Mg2VO4 [Fd-3m] (spins alternating (001) planes) was studied in revPBE (remark: doubtful: it includes the strain energy of another functional's geometry), where its energy relative to the ferromagnetic start equals 29.69 meV per V atom.